Simulation summary

Task: estimate the r2SCAN result for Sr2OPo (P4/nmm, no. 129) (+1.5% shear, axes [001] and [110]).
Answer: lowest ω_opt(Γ) (< 0 if imaginary) 40.37 cm⁻¹, average high-frequency dielectric constant 5.282 and direction-averaged n(0) 2.298

Task: estimate the HSE06 result for low-pressure Mg3BN3 ((0001) biaxial strain, ε = +1.5%).
Answer: computed energy gap 2.4 eV

Task: estimate the bond-order (force field) result for CdZnTe2 (I-42d).
Answer: relative total energy (R3m phase taken as zero) -14.63 meV/atom

Task: estimate the PBEsol result for BaSrAu2 (P4/mmm) (remark: without LO-TO splitting).
Answer: maximum zone-center phonon frequency (no LO-TO splitting) 128 cm⁻¹

Task: estimate the r2SCAN result for Pb2CdS2Se (P-3m1).
Answer: unit cell dimension a 4.146 Å, c 10.19 Å, density 7.336 g/cm3, mean nearest-neighbour (NN) spacing 2.897 Å, minimum distance from Cd to its nearest neighbors 2.794 Å and d_max from Cd to its first coordination shell 2.794 Å

Q: What does r2SCAN give for RhAgCu2 (Fm-3m)?
A: The density is 10.43 g/cm3, the mean nearest-neighbour (NN) spacing is 2.595 Å, the unit cell dimension a is 5.993 Å and the ⟨d⟩ from the Rh site to its 12 NNs is 2.729 Å.

Task: estimate the PBEsol result for LiIBr2 (P63/mmc) (remark: doubtful).
Answer: average high-frequency dielectric constant 5.120 and direction-averaged n(0) 2.263

Task: estimate the r2SCAN result for the tin hafnium oxide Sn3HfO8 (Immm, no. 71).
Answer: V/N 12 Å3/atom

Q: What does HSE06 give for ZrTi3S8 (R-3m) (remark: doubtful: the cell and its end members may not have kept one structure)?
A: The enthalpy of mixing ΔH_mix from the Fd-3m end members TiS2 and ZrS2 is 9.051 meV/atom.

Q: What does PBEsol give for the zirconium tantalum niobium germanide Zr2TaNbGe2 (Immm, no. 71) ((001) biaxial strain, ε = +1.5%)?
A: The V/N is 19 Å3/atom.

Task: estimate the PBEsol result for the sodium barium strontium antimonide Na2BaSrSb2 (P-4m2, no. 115).
Answer: lowest ω_opt(Γ) (< 0 if imaginary) 54.15 cm⁻¹, average high-frequency dielectric constant 6.983 and direction-averaged n(0) 2.643

Task: estimate the PBEsol result for HgBe3S3Te (R3m, no. 160).
Answer: V/N 18 Å3/atom

Q: What does PBEsol give for Cs2CdSnI6 (Fm-3m) (remark: without LO-TO splitting)?
A: The maximum zone-center phonon frequency (no LO-TO splitting) is 126 cm⁻¹.

Q: What does MACE-MPA-0 (machine-learned potential) give for Ti5NbC2N4 (Amm2)?
A: The heat of formation is -1.0 eV atom⁻¹.

Task: estimate the HSE06 result for ZrTa2CN2 (I4mm, no. 107) (remark: doubtful: it includes the strain energy of another functional's geometry).
Answer: heat of formation -1.2 eV atom⁻¹

Q: What does HSE06 give for the lanthanum aluminum germanide La2AlGe (C2, no. 5)?
A: The electronic density of states near the Fermi level (within about 0.4 eV) is 0.674 states/eV per atom and the frequency of the highest optical mode at Γ in the computed cell is 274.4 cm⁻¹.

Q: What does GLLB-SC give for CdHgZn4S4Se2 (Cm)?
A: The CBM effective mass is 0.14 m_0.

Task: estimate the LDA result for the rubidium thallium iodide Rb2TlI3 (Immm, no. 71) ((001) biaxial strain, ε = +0.75%).
Answer: lowest ω_opt(Γ) (< 0 if imaginary) 22.52 cm⁻¹

Q: What does r2SCAN give for the zirconium molybdenum selenide ZrMoSe4 (Pmmn, no. 59)?
A: The electronic density of states near the Fermi level (within about 0.4 eV) is 0.536 states/eV per atom.

Task: estimate the PBEsol+DMFT result for the titanium niobium sulfide TiNbS (P4/nmm, no. 129).
Answer: largest persistent d-electron local moment in the paramagnet 0.109 μB, largest instantaneous d-shell moment m_inst 1.731 μB and m*/m_band 1.145

Q: What does MACE-MPA-0 (machine-learned potential) give for HgZn3S2Te2 (P3m1, no. 156)?
A: The second-order elastic constant C44 is 10.39 GPa, the Voigt-Reuss-Hill Poisson ratio ν_VRH is 0.378, the longitudinal sound velocity vl (polycrystalline) is 3.136 km/s, the aggregate shear-wave velocity VS is 1.389 km/s and the elastic Debye temperature θD is 156.8 K.

Q: What does HSE06 give for LaPtGe2Sn (I4mm, no. 107)?
A: The second-order elastic constant C33 is 149.5 GPa, the second-order elastic constant C44 is 26.69 GPa, the Voigt-Reuss-Hill Poisson ratio ν_VRH is 0.348, the longitudinal sound velocity vl (polycrystalline) is 3.946 km/s, the aggregate shear-wave velocity VS is 1.904 km/s and the elastic Debye temperature θD is 227.3 K.

Q: What does HSE06 give for the chromium cadmium indium fluoride CrCdInF6 (P312, no. 149)?
A: The magnetic moment per atom is 0.3 μB/atom.

Task: estimate the MS-B86bl result for SrCoSi (P4/nmm).
Answer: electronic density of states near the Fermi level (within about 0.2 eV) 0.539 states/eV per atom